Computed values

| Compound | Symmetry | Theory | Remark | Mean distance from Pb to its 3 nearest neighbours [Å] |
|---|---|---|---|---|
| rhombohedral TiHfPbMgO$_6$ | R3m | DFT-PBE | doubtful | 2.487 |